Simulation summary

## Al-doped m-Hf0.5Zr0.5O2 (P21/c), 6.25 cat% Al, with 1.56% compensating O vacancies, epitaxially strained to the (001) plane of the polar phase at -2% biaxial strain, in its own lowest-energy orientation, single Hf15Zr15Al2O63 SQS
r²SCAN+rVV10 results
density: 7.935 g/cm³
effective polar phonon frequency: 355 cm-1

## NiAl [Pm-3m], Cu migration by the vacancy mechanism, on Al's site, paired with a vacancy of Al
RPBE on r²SCAN geometries results
remark: the same calculation in r2SCAN missed its lab check
activation energy of diffusion at a fixed vacancy concentration: 1.97 eV

## H_i near the pseudomorphic Si0.5Ge0.5/Si(001) interface, 8.1 Å into the Si0.5Ge0.5 from interface 1, bonded to 1 Ge + 1 Si at charge +1, bonded to 1 Si at charge -1, Fermi level at the VBM of Si0.5Ge0.5, against H2 molecules
HSE06 hybrid DFT results
remark: one site in one model; not checked against measurements
formation energy (charge +1): 1.33 eV
formation energy (charge 0): 1.89 eV
formation energy (charge -1): 1.84 eV

## hydroxylated monoclinic HfO2(-111), with 2.3 terminal OH and 2.3 bridging OH per nm², C atom (in C5MoO5; bonded to O and Mo; C-O 1.14 Å, C-Mo 2.08 Å; one of 4 alike) of the adsorbed product of the step Mo(CO)6 → Mo(CO)5* + CO, coverage 0.76 per nm²
r²SCAN on r²SCAN+rVV10 geometries results
remark: the product may have lower forms
Bader charge of C (ground state): 0.91 e
Bader charge of C (with the core hole, counting its charge): 0.39 e
adsorbate's gain of Bader electrons with the core hole (which overstates the charge transfer): 0.16
range of the initial-state C 1s shifts over the like atoms (highest less lowest): 0.11 eV